First-principles data

compound	space group	system	theory	remark	result
Mg3Ir2RhIn3	P-62m	neutral B interstitial, 27-atom cell, from the pure elements	HSE06 hybrid DFT	doubtful: it includes the strain energy of another functional's geometry	formation energy -0.74 eV
Mg2Ir5B2Ge	P4/mbm	Ga substituting for Ge, 1 in 4	r2SCAN meta-GGA	-	electronic DOS in a window of about ±0.4 eV centered on the Fermi energy 0.159 states/eV per atom
ordered Ga0.625Al0.375As	R3m	-	HSE06 hybrid DFT	-	calculated maximum gap around the Fermi energy 1.639 eV; calculated energy gap between occupied and unoccupied states 1.639 eV
Zr3Co3Zn2Hg	Amm2	-	r2SCAN meta-GGA	doubtful	ΔEf -0.20 eV atom⁻¹
MoVTe4	P-3m1	-	rVV10	doubtful: the moment doesn't fit the electron count, so bands are partly filled on this k-mesh	maximum local spin moment 1.033 μB
BaZn2Al	R-3m	-	GAM	-	electronic DOS in a window of about ±0.2 eV centered on the Fermi energy 0.592 states/eV per atom; average Fermi velocity 5.282 10⁵ m/s
Ti3Cu2O	P4_132	neutral O interstitial (O_i), 24 atoms per supercell	SCAN	-	electronic DOS in a window of about ±0.4 eV centered on the Fermi energy 0.795 states/eV per atom
Ta3NbC	C2/m	(110) surface plane, 12.5 Å thin film	vdW-DF3-opt2	-	electronic DOS in a window of about ±0.2 eV centered on the Fermi energy 0.786 states/eV per atom
TiMoCo6	Pmm2	-	vdW-DF-C09	-	electronic DOS in a window of about ±0.4 eV centered on the Fermi energy 1.297 states/eV per atom; spin polarization near EF -3.92 %; maximum local spin moment 0.377 μB
ordered Ge0.75Si0.25	R-3	substitutional As impurity at the Si site (As_Si), 1 in every 16 substituted	BEEF-vdW	-	electronic DOS in a window of about ±0.4 eV centered on the Fermi energy 0.205 states/eV per atom
V9Mo	C2/m	-	TM	-	electronic DOS in a window of about ±0.4 eV centered on the Fermi energy 1.485 states/eV per atom
Si4C3Ge	Pm	neutral Ge-site vacancy (V_Ge) (site 2 of 2), 32-atom supercell, referenced to the pure elements	DFT (PBEsol)	-	formation energy 0.02 eV
CaIrNiP2	I-4m2	(100) surface plane, 7.9 Å thin film	r2SCAN meta-GGA	-	avg. NN distance rNN 2.395 Å; film thickness measured between the outermost atomic centers 6.355 Å; closest atom–atom distance 2.228 Å
ordered RuGe0.25Si0.75	P4/mmm	(110) surface plane, 10.4 Å thin film	r2SCAN meta-GGA	-	avg. NN distance rNN 2.479 Å; film thickness measured between the outermost atomic centers 9.014 Å; closest atom–atom distance 2.415 Å
Hf2TaMoSi2	Pmc2_1	substitutional vanadium impurity at the Ta site, 1 in every 4 substituted	PET-MAD-S 1.6 (machine-learned potential)	-	ΔE_sub -0.03 eV
gray antimony (Sb)	-	Al on a lattice site (Al_Sb), 1 in every 32 substituted	r2SCAN meta-GGA	-	electronic DOS in a window of about ±0.4 eV centered on the Fermi energy 0.193 states/eV per atom